DFT results

Q: What does SOGGA give for the orthorhombic In4NiSr(110) surface [#63] (slab thickness = 4.3 Å)?
A: The work function is 3.57 eV.

Task: estimate the rMS-RPBEl result for a (001) film of Zn3In (about 8 Å thick, with Pb for the outermost In).
Answer: work function 4.04 eV

Q: What does r2SCAN give for the hexagonal Ga3PdPt2Mg3(10-10) surface [#189] (slab thickness = 18.1 Å)?
A: The work function is 3.91 eV.

Q: What does HSEsol give for the (100) surface of SrPdSi3 [I4mm] (10.7 Å film)?
A: The work function is 3.80 eV.

Task: estimate the PBEsol result for the tetragonal Ni2PtRu(110) surface [#123] (slab thickness = 9.3 Å).
Answer: work function 5.18 eV

Task: estimate the HISS result for the hexagonal AlMn4C2As(11-20) surface [#187] (slab thickness = 7.3 Å) (remark: doubtful).
Answer: work function 4.37 eV

Q: What does r2SCAN+SOC give for the tetragonal ZnLaCa(110) surface [#107] (slab thickness = 10.2 Å)?
A: The work function is 2.87 eV.

Q: What does PBEsol give for a neutral vacancy on the Se sublattice (site 2 of 2) in a sheet of Zr3Se4Te2 (periodic cell with 27 atoms)?
A: The work function is 4.80 eV.

Task: estimate the LDA result for the cubic AlCuNiTi(110) surface [#216] (slab thickness = 6.2 Å).
Answer: work function 4.54 eV

Task: estimate the r2SCAN result for the orthorhombic AlCoMnB2(010) surface [#38] (slab thickness = 8.7 Å).
Answer: work function 4.86 eV

Task: estimate the HSE06 result for the (010) surface of IrCoNiAl3 [Amm2] (6.2 Å film).
Answer: work function 4.86 eV

Task: estimate the HSE06 result for the tetragonal Rh3W(100) surface [#139] (slab thickness = 3.8 Å).
Answer: work function 4.65 eV